With the learned potential PET-MAD, at its own relaxed structure and not DFT's, we obtain for Mg2PtH6 (Fm-3m) an equilibrium volume predicted by a machine-learned interatomic potential of 8.59 Å³/atom, a formation energy from geometry optimization with a machine learning interatomic potential alone of -0.090 eV/atom and an E_hull (ML potential only, no DFT relaxation) of 206 meV per atom. With r²SCAN, we obtain for CaPd2P2 (I4/mmm) a solar absorptance α_s (flat surface) of 51 %, a −Re(ε)/Im(ε) at a wavelength of 800 nm of 0.08, an optical reflectivity at a wavelength of 800 nm of 44 %, a visible light transmittance of a film 10 nm thick of 36 %, an absolute reflectance anisotropy between polarizations at 800 nm of 21 points and a principal plasma energy ratio ħω_p,mid/ħω_p,max of 0.73. Calculations on tetragonal Bi2MgBa (I4/mmm) with r2SCAN+rVV10 yield an average volume per atom of 34.0 Å³/atom. Calculations on CaSbIO7 (Imma) with HSE yield a theoretical direct gap E_g^dir of 3.05 eV. Calculations on hexagonal Be5Pd2Y (P-6m2) with r²SCAN yield a ρ(300 K) for 8 nm × 8 nm wire from r2SCAN of 38.1 uOhm cm. Calculations on Sr3As8P6 (P21/c) with r2SCAN+rVV10 yield an average volume per atom of 25.0 Å³/atom. With r2SCAN+rVV10, we obtain for CsAg2PS4 (C2) a ρ of 4.26 g/cc, an energy above the convex hull of competing phases of 9 meV per atom and an E_coh per atom of 3.45 eV/atom. Calculations on tetragonal Pd6As (P4/mmm) with r²SCAN yield a theoretical energy gap of 0.00 eV. Calculations on Heusler LiPd2Ge (Fm-3m) with r²SCAN yield a ρ of 8.88 g/cc, an energy above the convex hull of competing phases of -23 meV per atom, an E_coh per atom of 4.00 eV/atom and a density of states at the Fermi energy of 0.41 per eV per atom. With r²SCAN, we obtain for CsNd2CuSe4 (Cmcm) an average volume per atom of 29.2 Å³/atom. With GGA-PBEsol, we obtain for tetragonal Ga2Pd2Sr (I4/mmm) (compare: mixture) a GGA-PBEsol bandgap E_g of 0.00 eV. With rev-vdW-DF2, we obtain for rhombohedral Sb2SeI (R-3m) an E_form of -0.21 eV/atom. Calculations on trigonal Os2ReNb3 (P-3m1) with anisotropic Eliashberg theory in PBEsol yield a T_c obtained by solving the anisotropic Eliashberg equations of 15.8 K. With r2SCAN, from the Fermi surface, we obtain for cubic BiNb3 (Pm-3n) an average plasma frequency of 2.10 eV. With r²SCAN, we obtain for LiTlHfTe3 (Cmcm) an ion-clamped dielectric constant of 11.72, a frequency of the lowest-lying optical mode of 18 cm⁻¹, a highest optical phonon frequency for q → 0 including the nonanalytic term of 394 cm⁻¹, a largest principal refractive index of 3.69 and a largest principal value of Z*(Hf) of 8.35 e. Calculations on rhombohedral BiAgP2Se6 (R3) with HSE yield an E_form of -0.25 eV/atom. Calculations on tetragonal BaCs2O2 (I-42d) (element: Ba) with PET-OMAD, harmonic, on a structure that the potential relaxed and DFT didn't yield a lowest zone-center optical phonon frequency (MLIP, imaginary shown as negative) of 22 cm⁻¹, a highest Γ-point phonon frequency without LO-TO splitting (machine-learning potential) of 371 cm⁻¹, a lowest cell-doubling zone-boundary phonon frequency (MLIP, imaginary modes shown as negative) of -18 cm⁻¹, a most negative phonon frequency (MLIP, 0 if no imaginary modes) of -18 cm⁻¹ and a MLIP maximum phonon frequency of 377 cm⁻¹. Calculations on rhombohedral ScZn2NaO4 (R-3m) with a calculation of effective masses (r2SCAN on HSE06's structure, without spin-orbit coupling) yield an average hole effective mass of 1.83 m_e, a DOS effective mass of electrons m_de of 0.35 m_e, a lightest principal electron mass of 0.32 m_e, a m*_e along the heaviest axis of 0.42 m_e, a CB to CB+1 separation ΔE at the CBM k-point of 1.46 eV and a m*_DOS,h of 3.53 m_e. Calculations on hexagonal CsBrCl4 (P6_3/mmc) with r²SCAN yield an E_form of -0.86 eV/atom. With r2SCAN+rVV10, we obtain for orthorhombic Ir2Lu3Si3 (Cmcm) an E_form of -1.09 eV/atom. Calculations on trigonal Ba2H3I (P-3m1) with a symmetry test for piezoelectricity yield an absolute c-axis piezoelectric strain coefficient d_33 of 0.0 pC/N, a maximum thickness-mode coupling k_t² for longitudinal bulk acoustic waves of 0.0 %, a maximum longitudinal piezoelectric coefficient d_33 of 0.0 pC/N, a highest longitudinal piezoelectric stress constant of 0.00 C/m², a maximum longitudinal piezoelectric voltage coefficient of 0 mV m/N and a hydrostatic piezoelectric strain constant of 0.0 pC/N. With GGA-PBEsol, we obtain for monoclinic niobium pentoxide (C2) an ion-clamped dielectric constant of 5.81, a lowest optical phonon frequency at Γ of 60 cm⁻¹, a highest optical phonon frequency for q → 0 including the nonanalytic term of 972 cm⁻¹, a largest principal value of Z*(Nb) of 10.02 e and a largest principal refractive index of 2.42. Calculations on cubic NiMgTbH4 (P2_13) (compare: mixture) with PBEsol against the same mixture yield a PBEsol energy relative to the mixture of competing phases of 75 meV per atom. Calculations on hexagonal SnCdNa2 (P6_3/mmc) with r2SCAN+rVV10 yield a ρ of 4.31 g/cc, an energy above the convex hull of competing phases of -58 meV per atom, an E_coh per atom of 2.03 eV/atom and a density of states at the Fermi energy of 0.07 per eV per atom. With r²SCAN, we obtain for Li2MgPt4Zn (I41/amd) a net magnetic moment μ of 0.00 Bohr magnetons per atom. With r²SCAN, we obtain for hexagonal Au4Cs (P-6m2) a net magnetic moment μ of 0.00 Bohr magnetons per atom. With r2SCAN+rVV10, we obtain for ZrSeS2 (P21/m) a net magnetic moment μ of 0.00 Bohr magnetons per atom. With HSE, we obtain for tetragonal InPd2Zr2Sb (I-42d) a theoretical direct gap E_g^dir of 0.66 eV. With r²SCAN, we obtain for infinite-layer NiLaO2 an E_form of -2.45 eV/atom. Calculations on tetragonal Zn2RbAs2H (I4mm) with r²SCAN yield a ρ of 4.76 g/cc. Calculations on Ca3CdN (Pm-3m) with r²SCAN yield an average volume per atom of 23.9 Å³/atom. With r²SCAN, we obtain for Rb3AuSn4 (Pmmn) (remark: or more) a hole effective mass in the heaviest direction of 50 m_e.